{"formula": "Nb₂SnC MAX phase", "sg": "P6₃/mmc", "xc": "AM05", "volume [Å³/atom]": 15.6}